First-principles data

The band of the antisymmetric C-H stretch of CH3 bonded to Si (2 modes per cell) at the reacting site after the step SiHMe3 → SiMe3* + H* on clean Mo(110) surface (cell area 1.1 nm²) was studied in PBEsol (remark: such values missed their lab check in r2SCAN+rVV10; the product may have lower forms), where its harmonic vibrational frequency (intensity-weighted average) equals 3035 cm-1.
an As vacancy near where Al2O3 meets the cation-terminated (001) face of In0.5Ga0.5As (4.9 Å into the In0.5Ga0.5As from interface 1, its upper cation-terminated (001) face against Al2O3) was studied in HSE06 (remark: one site in one model; a metastable level; this method missed its lab check), where its defect transition level (+3/+2) above EV of In0.5Ga0.5As equals 0.03 eV.
Within rev-vdW-DF2, the reaction Al(N(CH3)2)(Me-amd)* → Al(N(CH3)2)* + Me-amd* on Al/Cu-terminated θ-CuAl2(101) (Me-amd: N,N'-dimethylacetamidinate) (remark: this method puts whole depositions too far uphill) is found to have a surface reaction energy ΔE, each adsorbate in its own cell of 0.36 eV.
SnSSe (Se-Sn-S from the top) on ZrSe2 halfway between AbC AbC and AbC BcA stacking (stacking written from the bottom layer up, anion sites capitalized, lattice mismatch fully accommodated by strain) was studied in rev-vdW-DF2 (remark: not checked against measurements; rough, as the gap is nearly or fully closed; sensitive to the choice of valence shells), where its ΔE relative to AbC AbC stacking equals 32.14 meV per unit cell and its interlayer distance between facing atomic planes equals 3.065 angstrom.
Substitutional As on the O site in cubic indium(III) oxide (M_tot = 0 μ_B at q = +5, M_tot = 1 μ_B at q = +4, metastable state at q = +5) was studied in r2SCAN (remark: it has rearranged away from the named sites; one charge is never the lowest (negative U); an unsure charge correction; such values missed their lab check), where its ΔE_rel at q = +5, initial geometry q = +4 equals 1.31 eV.
Within PBEsol on HSE06 geometries, F on O's site next to Hf on La's site in hexagonal La2O3 [P-3m1] (charge -1, spin 1/2, on the O site with 6 La at a mean 2.73 Å, about C1 symmetry, nucleus: La with 7 O at 2.32 to 2.73 Å, 3.85 Å from the atom with the most spin) (remark: the cell is far too small for this state; the isotropic part lacks core polarization) is found to have an A_iso(¹³⁹La) of 26.9 MHz and an anisotropic HF constant b of ¹³⁹La (defined by A∥ = a + 2b) of -0.42 MHz.
Within r2SCAN+rVV10, a wurtzite Al0.67Sc0.33N(0001) thin-film capacitor with its top and bottom Pt(111) electrodes shorted together (8 cation planes thick, ordered alloy with zigzag chains of the rarer cation, fcc Pt strained to fit the film, abrupt single-domain model, polarized from bottom to top, with one added H atom in the layer of cation plane 3 from the bottom, one per 55 Å², neutral cell, planes counted from the interface that the polarization points away from) (remark: not checked against measurements) is found to have a layer-resolved out-of-plane cation–anion polar shift (cation layer 1) of 0.38 angstrom, a layer-resolved out-of-plane cation–anion polar shift (cation layer 2) of 0.43 angstrom, a layer-resolved out-of-plane cation–anion polar shift (cation layer 3) of 0.52 angstrom, a layer-resolved out-of-plane cation–anion polar shift (cation layer 4) of 0.54 angstrom, a layer-resolved out-of-plane cation–anion polar shift (cation layer 5) of 0.54 angstrom and a layer-resolved out-of-plane cation–anion polar shift (cation layer 6) of 0.53 angstrom.
Within rev-vdW-DF2, the band of the antisymmetric Al-C stretch of CH3 bonded to Al (the lower in wavenumber of 2 such; 2 modes per cell) at the reacting site after the step O-SiMe3* + Al2Me6 → O-Al2Me5* + SiMe4 (earlier: SiMe3(NMe2) binds at O-H and loses NMe2 as HNMe2) on hydroxylated α-Al2O3(0001), with 15.3 bridging OH per nm² (1.4 nm² cell) (remark: not checked against measurements; the product may have lower forms; less sure, as it couples to atoms that were held) is found to have a per-cell infrared absorption intensity for light polarized normal to the surface of 18 km/mol.
the gas-phase ligand exchange Sc(Me-amd)Cp2 + AlCl3 → Sc(Me-amd)CpCl + AlCpCl2 (Me-amd: N,N'-dimethylacetamidinate) was studied in ωB97M-V//ωB97X-D3(BJ) (remark: not checked against measurements), where its ΔH_rxn at 298 K equals 23.0 kJ/mol, its reaction free energy ΔG at 100 °C and 1 bar equals 10.9 kJ/mol, its reaction free energy ΔG at 200 °C and 1 bar equals 7.8 kJ/mol, its reaction free energy ΔG at 300 °C and 1 bar equals 4.7 kJ/mol and its reaction free energy ΔG at 400 °C and 1 bar equals 1.7 kJ/mol.
the aqueous oxidation of the Si-Ge bond of Si(OH)-Ge at a corner of a ten-atom cage cut from silicon and capped with H, as on a (111) face, with Si elsewhere (a cluster model of SiGe) by HO2⁻ (reactants plus 3 explicit H2O, etchant conc. 1 M, multistep oxidative route) was studied in LC-ωPBE-D3(BJ)/SMD//B3LYP-D4 (remark: this method missed its lab check; ωB97M-V's barriers for Ge and SiGe are far above those from measured etch rates), where its Gibbs free energy barrier at 25 °C (largest rise from the reactants or any preceding minimum) equals 64.6 kJ/mol and its log10 k (Eyring, per bond, k in s⁻¹, 25 °C, 1 M etchant) equals 1.5.
Within HSE06, interstitial O near the interface of SiO2 on the polar faces of 4H-SiC (model 3) (5.6 Å into the 4H-SiC from interface 1, the Si face, (0001), of 4H-SiC against SiO2, bonded to 1 C + 2 Si at charge +2, bonded to 4 Si at charge -2) (remark: one site in one model; a metastable level; a charge may be bound only by the small cell; its depth differs with its charge; this method missed its lab check; includes rebonding) is found to have a mass-weighted structural difference between the equilibrium geometries in charge states -1 and -2 of 16.2 amu^½ Å.
Substitutional K on the Si site in IrSi (iridium monosilicide) [Pnma, #62] (chemical potentials bounded by the elemental phases or spontaneous vacancy formation, competing compounds not considered) was studied in RPBE on r2SCAN geometries (remark: not checked against measurements; may not be converged with the cell's size), where its solution energy of K under Ir-rich conditions, relative to bulk K equals 4.81 eV and its solution energy of K under Si-rich conditions, relative to bulk K equals 6.14 eV.
Within r2SCAN, Ru (ruthenium) [Fm-3m, #225] (fully relaxed (001)[110] shear deformation) (remark: past the first instability in r2SCAN) is found to have a minimum eigenvalue of the acoustic tensor at 7% shear strain of 103.0 GPa, a minimum eigenvalue of the acoustic tensor at 14% shear strain of 83.4 GPa and a minimum eigenvalue of the acoustic tensor at 21% shear strain of 10.9 GPa.
A C atom (in CH3; bonded to 3 H, and to Ga of the surface) of reacted GaMe3 (split into C2H6Ga (on O) and CH3 (on Ga)) on bare β-Ga2O3(010) (coverage 0.73 per nm²) was studied in HSE06 ΔSCF on r2SCAN+rVV10 geometries (remark: its lab check passed, but had no case like this; the surface is metastable, as it has a lower form; other products may be lower), where its C 1s core-level binding energy (CLBE, from the surface's pre-adsorption vacuum level, aligned to one measured peak) equals 289.16 eV.
Zr(C2H5)I3 on the Al-terminated (110) surface of D0₂₃ ZrAl3 was studied in rev-vdW-DF2, where its Bader net charge Q_ads equals -1.29 e, its ΔWF on adsorption, 1.47 nm² per adsorbate equals -0.07 eV and its highest harmonic vibrational frequency of the adsorbate equals 2997 cm-1.
Within HSE06 at r2SCAN's lattice, substitutional P on the Si site in zircon (ZrSiO4) (D2d configuration, defect charge +1) is found to have an average distance between the defect P atom and 4 neighboring O atoms of 1.539 angstrom.
Within RPBE ΔSCF on r2SCAN+rVV10 geometries, a surface Ni atom (bonded to 9 Ni, and to Co of the adsorbate; 0.1 Å below the adsorbate-free surface's top heavy atom) beside the adsorbed product of the step CoCp(CO)2 → Co(C5H5)(CO)* + CO* on bare Ni(111) (coverage 1.20 per nm²) (remark: its lab check passed, but had no case like this; the product may have lower forms; about the mean of a spin-split line) is found to have an EB(Ni 2p3/2) − EB(substrate Ni 2p3/2) of 0.01 eV.
Si(OEt)4 adsorbed on bare β-Si3N4(0001) (not dissociated, surface concentration 0.67E14 cm-2) was studied in r2SCAN+rVV10 (remark: partly dissociated, with a bond stretched by over 18%; the surface is metastable, as it has a lower form), where its sum of the net atomic Bader charges over the adsorbate equals -0.05 e and its adsorption-induced vacuum level shift equals -1.29 eV.
The reaction Hf(C2H5)3* + F* + C2H6(g) → Hf(C2H5)4* + HF(g) at a top Hf atom (originally bonded to 6 F; already out on the surface, 6.3 Å from its lattice site) on fluorinated (-111) facet of m-HfO2 carrying 18.3 F per square nanometre (surface: rebuilt, cell area: 1.31 nm²) was studied in RPBE//r2SCAN+rVV10 (remark: not checked against measurements; includes a rearrangement of the surface; the surface has many rebuilt forms, and lower ones may exist; the surface is metastable, as it has a lower form), where its reaction energy for uptake of the ligand equals 3.46 eV.
dissociation of adsorbed cyclo[CH(O)CH2CH2CHCHCH2CH2CH] into cyclo[CCH(O)CH2CH2CHCHCH2CH2]* and H* on Rh(100) was studied in rev-vdW-DF2 (remark: not checked against measurements), where its surface reaction energy ΔE, each adsorbate in its own cell equals -0.66 eV.
Within PBEsol (partly with r2SCAN force constants) + T-matrix and Boltzmann transport, Na in an interstitial position in wurtzite zinc oxide (+1 charge state, 1 × 10²⁰ defects per cm³, excluding scattering by free carriers, isotropic average) (remark: the same calculation in r2SCAN missed its lab check on dopants that give free carriers; the defect's scattering is probably a little low) is found to have a lattice thermal conductivity κL at 200 K of 49.5 W/mK, a lattice thermal conductivity κL at 400 K of 24.4 W/mK and a lattice thermal conductivity κL at 600 K of 15.7 W/mK.
Within RPBE, H_1 on Zr(0001) (remark: not checked against measurements; the program warned about an electronic state; the slab's magnetism may be an artefact) is found to have an atomic adsorption energy with respect to the isolated atom (negative means binding) of -3.236 eV.
Within HSE06 on r2SCAN geometries, an O atom (bonded to 1 In and 2 Ga at 1.84 to 2.10 Å) in amorphous 1:3:2 indium-gallium-zinc oxide (quenched structure 8, no defects) (remark: such values missed their lab check; a learned potential made the glass) is found to have a C_Q (e²qQ/h) of ¹⁷O of 5.73 MHz.
Substitutional C on the N site next to substitutional O on the N site in hexagonal boron nitride (at the measured lattice, charge +1, spin 1/2, about Cs symmetry, nucleus: B with 1 N at 1.40 Å, 1 C at 1.49 Å and 1 O at 1.49 Å, 1.49 Å from the atom with the most spin) was studied in HSE06, where its boron-11 quadrupole coupling constant (QCC) equals -3.96 MHz, its η equals 0.81, its site spin magnetisation (Voronoi-cell integration) equals 0.060 electrons, its net s-electron spin within the atom's projector augmented-wave sphere equals -0.003 electrons and its net p-electron spin within the atom's projector augmented-wave sphere equals 0.018 electrons.
Substitutional B on the Al site next to substitutional Ga on the Al site in wurtzite aluminum nitride [P63mc, #186] (charge +1, C1 symmetry, local vibrational mode: the highest of 2) was studied in r2SCAN, where its ¹¹B→¹⁰B isotope shift of the harmonic frequency for the defect's B atom equals 29.1 cm-1 and its Δω_harm (¹⁴N → ¹⁵N at an N site 1.52 Å from the defect B) equals -4.9 cm-1.
the transition state for protolytic cleavage in the gas-phase reaction of VOCl3 and (CH3)2NNH2 to form VO(CH3N(CH3)NH)Cl2 plus HCl (on the singlet potential energy surface) was studied in ωB97X-D3(BJ), where its imaginary-mode wavenumber (magnitude) equals 190 cm-1 and its Hirshfeld charge of the first reactant fragment equals -0.49 e.
Within r2SCAN molecular dynamics, the recoil ejection of ZrF from the surface of ZrO2(-111) (monoclinic), bare then modified, O ⟶ 2 F at 0.8 nm⁻² (E_kick = 21.11 eV away from the surface along its normal, on ZrF as a whole incl. bridging ligands, single run, 5 Zr-O, 1 Zr-F and 1 F-Zr anchoring bonds, Zr 1.15 Å below the topmost atom, 1.33 nm² cell, 0 K) (remark: may be off, as the trajectory didn't conserve energy well) is found to have a ΔPE at 8.81 fs of 1.83 eV, a ΔPE at 18.42 fs of 4.64 eV, a ΔPE at 29.01 fs of 7.01 eV, a ΔPE at 39.51 fs of 9.30 eV, a ΔPE at 55.5 fs of 10.67 eV and a ΔPE at 75.87 fs of 11.42 eV.
Within PBEsol on HSE06 geometries, substitutional vanadium on the Si site next to the C self-interstitial in 4H-silicon carbide [P63mc, #186] (4H polytype, charge 0, spin 1/2, on the quasi-cubic site of Si, about Cs symmetry, nucleus: Si with 4 C at 1.85 to 1.89 Å, 3.33 Å from the atom with the most spin, mean of 2 alike) (remark: the isotropic part lacks core polarization) is found to have an isotropic ²⁹Si hyperfine parameter A_iso of -84.6 MHz and an A_dip(²⁹Si) (A∥ = A_iso + 2A_dip) of -8.41 MHz.
The reaction O-WCl4* + H2O → O-WCl3(OH)* + HCl (co-reactant's ligand exchange; following O-H* + WCl5 → O-WCl4* + HCl; the grafted W is bonded to one O and one OH of the surface) on OH-covered a-InGaZnO4 with 6.9 OH nm⁻² (1.16 nm² surface cell) was studied in r2SCAN+rVV10 (remark: this method missed its lab check on barriers; a higher saddle may lie on the way; a lower path may exist; charge probably enters the slab's conduction band, so it's sensitive to the k-mesh and method; one patch of a glass that a learned potential made; other bonds change too; the barrier may be largely the molecule's release from another site; the reference surface relaxed to a lower form; the starting fragment isn't quite the equation's), where its ΔE‡_overall, largest rise from any state to a subsequent one, desorption step included equals 1.53 eV.
Within HSE06, near-interface Ti_Ga in an a-Al2O3/a-InGaZnO4 stack (within a-InGaZnO4, 0.5 Å beyond interface 2, first shell of 5 O) (remark: one site in one model) is found to have a net spin magnetic moment in charge state 0 of 1 μB, a nearest-neighbor distance of the Ti atom, to O, charge state 0 of 1.880 angstrom, a q_IAO(Ti), charge state 0 of 1.40 e and a largest Hirshfeld atomic magnetic moment, on Ti, in charge state 0 of 0.86 μB.
A Ti atom (bonded to 3 N at 2.07 to 2.13 Å, 1 O at 2.16 Å and 1 Hf at 3.43 Å; 2.0 Å from the defect's centre; in the electrode's outer plane that the polarization points away from) at an O vacancy (1.4 Å outside the electrode's outer plane that the polarization points away from) in a stack of TiN(111)/orthorhombic Hf0.5Zr0.5O2/TiN(111) stack was studied in PBEsol ΔSCF on r2SCAN geometries (remark: atoms' shifts narrowly missed their lab check; one small model of the interface; the stack's own moments are left out), where its change in the same atom's Ti 2p binding energy on introducing the defect equals -0.21 eV, its contribution of initial-state effects to the titanium 2p XPS shift compared with the same atom without the defect equals -0.24 eV and its core-hole screening contribution to the Ti 2p shift with respect to the same atom in the absence of the defect equals 0.03 eV.
Within G0W0@ωB97X-D3(BJ)//ωB97X-D3(BJ), gaseous ZnEt(vinyl) (name: ethyl(vinyl)zinc) (remark: not checked against measurements) is found to have an EB of occupied level 2 (numbered from the HOMO, degenerate levels grouped) of 9.9 eV, an EB of occupied level 3 (numbered from the HOMO, degenerate levels grouped) of 11.0 eV, an EB of occupied level 4 (numbered from the HOMO, degenerate levels grouped) of 12.3 eV, an EB of occupied level 5 (numbered from the HOMO, degenerate levels grouped) of 12.7 eV, an EB of occupied level 6 (numbered from the HOMO, degenerate levels grouped) of 13.6 eV and an EB of occupied level 7 (numbered from the HOMO, degenerate levels grouped) of 14.3 eV.